| Crystal | Space group | Functional | Volume [Å³/atom] |
|---|---|---|---|
| InTl3O6 | Ia-3, #206 | HSE06 | 14 |